formula & space group & system & method & remark & result & experiment \\
\hline
SnGe$_{4}$Si & P1 & neutral vacancy on the Sn sublattice (V$_\text{Sn}$) (next to 4 Ge), 24 atoms per supercell & SCAN & - & DOS within ~0.4 eV of E$_{F}$ 0.153 states/eV per atom & - \\
Rb$_{2}$LaBiSe$_{4}$ & P2/m & neutral vacancy on the Rb sublattice (V$_\text{Rb}$) (site 2 of 2), 32-site supercell, all Δμ = 0 relative to the elemental phases & r2SCAN+D3(BJ) & - & formation enthalpy 3.89 eV & - \\
PdIn & Pm-3m & - & MS0 & - & DOS within ~0.4 eV of E$_{F}$ 0.325 states/eV per atom & - \\
ZnInNO & Pmc2$_{1}$ & (010) surface, 5.8 Å slab & HSE & doubtful: the cells may differ in a second way, such as a distortion that only some of them made, so their differences needn't come from the stated change & avg. NN distance r$_{NN}$ 1.969 Å; extent of the slab's atomic coordinates along the surface normal 3.800 Å; minimum distance between any two atoms 1.933 Å & - \\
VRu$_{3}$ & Pm$\bar{3}$m & (111) surface, 10.8 Å slab & r²SCAN & - & avg. NN distance r$_{NN}$ 2.569 Å; extent of the slab's atomic coordinates along the surface normal 8.601 Å; minimum distance between any two atoms 2.495 Å & - \\
infinite-layer LaNiO$_{2}$ & - & Ce-for-La substitution (Ce$_\text{La}$), site fraction 1/8 & optB86b-vdW+SOC & doubtful & cell spin magnetic moment 0.013 μB & - \\
La$_{4}$AgAl & P4/mmm & (101) surface, 10.9 Å slab & HSE & - & DOS within ~0.2 eV of E$_{F}$ 0.874 states/eV per atom & - \\
Nb$_{5}$VCr$_{2}$ & C2 & - & HSE & - & DOS within ~0.4 eV of E$_{F}$ 0.679 states/eV per atom; ΔE$_{mix}$ vs. Immm V$_{3}$Cr and Immm Nb$_{3}$Cr 21.67 meV atom⁻¹ & - \\
Ti$_{2}$SiN & P6$_{3}$/mmc & - & r²SCAN & - & DOS within ~0.4 eV of E$_{F}$ 0.403 states/eV per atom & - \\
O3-CoO$_{2}$ & - & isolated sheet, number of layers: 4 & r²SCAN & - & magnetization M 0.33 μ_B/atom & - \\
LaIr$_{2}$Ga$_{2}$ & I4/mmm & neutral antisite La on the Ga sublattice (La$_\text{Ga}$), 25 atoms per supercell & r2SCAN-L & - & DOS within ~0.4 eV of E$_{F}$ 0.427 states/eV per atom & - \\
Zn2InMg & P-1 & - & GGA-PBEsol & doubtful: it relaxed to a cell whose proportions differ from the given one's by over 8% & average volume per atom 18.6 Å³ per atom & - \\
VRuCoGa & F$\bar{4}$3m & - & r²SCAN & - & DOS within ~0.4 eV of E$_{F}$ 0.551 states/eV per atom; spin polarization near the Fermi level 80.36 %; maximum local spin moment 1.151 μB & - \\
Ga$_{3}$Al$_{2}$AsNP$_{3}$ & C222$_{1}$ & - & HSE & - & calculated VBM–CBM gap 1.91 eV & - \\
monazite-type CaSO4 & P21/c & Se substituting for S, 1 in 4 & HSE & - & length of lattice vector a 6.485 Å; cell parameter along the b axis 6.985 Å; lattice parameter c 8.178 Å; mean dopant-site bond length (CN = 4) 1.632 Å; relative change in mean atomic volume 2.675 % & - \\
LaYBC2 & I4mm & (100) surface, 11.2 Å film & BEEF-vdW & doubtful: the cells may differ in a second way, such as a distortion that only some of them made, so their differences needn't come from the stated change & work function 3.77 eV & - \\
SrPb$_{2}$Zr$_{3}$F$_{18}$ & Immm & - & r²SCAN & doubtful & m$_{e}$* 2.14 m_0 & - \\
Ti$_{2}$RhC & R$\bar{3}$m & - & HSE & - & DOS within ~0.2 eV of E$_{F}$ 0.469 states/eV per atom; Fermi velocity averaged over the Fermi surface 4.399 10⁵ m/s & - \\
Ag$_{7}$Sn & Fm$\bar{3}$m & Pb-for-Sn substitution (Pb$_\text{Sn}$), site fraction 1/4 & SevenNet-0 (machine-learned potential) & - & substitution energy 0.43 eV & - \\
Cd4HgS3Se2 & Imm2 & (100) surface, 8.4 Å film & HSEsol & - & calculated VBM–CBM gap 2.14 eV & - \\
PdP$_{2}$S$_{6}$ & C2 & - & HSE06+D3 & - & average interlayer spacing 6.597 Å & - \\
Ca2LaCu4Si4 & Immm & neutral Cu vacancy (3-fold site), 33-atom cell, from the pure elements & GGA-PBEsol & - & formation enthalpy 1.24 eV & - \\
ThCr2Si2-type Ir2Si2Tb & - & - & HSE & - & DOS within ~0.2 eV of E$_{F}$ 0.241 states/eV per atom; spin polarization near the Fermi level 10.37 %; maximum local spin moment 6.073 μB & ordered moment = 8.1 μB (I, for Tb) \\
HfZrMoZn & P4mm & neutral vacancy on the Zn sublattice (V$_\text{Zn}$), 32 atoms per supercell & HSE & - & DOS within ~0.4 eV of E$_{F}$ 0.692 states/eV per atom & - \\